rhombohedral InTe (indium monotelluride) (R3m, No. 160), atomically thin sheet, 1 layer by SevenNet-0 (machine-learned potential) (remark: doubtful: it includes the strain energy of another functional's geometry) => E_f -0.35 eV atom⁻¹
W2MoSi6 (C222) by GGA-PBEsol (remark: doubtful: it includes the strain energy of another functional's geometry) => E_f -0.44 eV atom⁻¹
Ga4AlAs2PSb2 (Cm) by DFT-LDA => E_f -0.26 eV atom⁻¹
monoclinic BiSbSeTe2 (C2/m, No. 12) by PET-OMat-S+D3(BJ) (machine-learned potential) => E_f -0.25 eV atom⁻¹